First-principles data

Task: estimate the DD-r2SCANH with spin-orbit coupling result for tetragonal CuBe2GaS4 (I-42m, #121).
Answer: Eg^dir − Eg (DD-r2SCANH) 0.23 eV

Q: What does DD-r2SCANH with spin-orbit coupling give for wurtzite-stannite Cu2CdGeS4 (Pmn21)?
A: The Eg^dir − Eg (DD-r2SCANH) is 0.00 eV.

Q: What does DD-r2SCANH with spin-orbit coupling give for orthorhombic NaCdAlF6 (Pnma, #62)?
A: The Eg^dir − Eg (DD-r2SCANH) is 0.04 eV.

Q: What does DD-r2SCANH with spin-orbit coupling give for tetragonal Cu2InGaTe4 (I-4, #82)?
A: The Eg^dir − Eg (DD-r2SCANH) is 0.00 eV.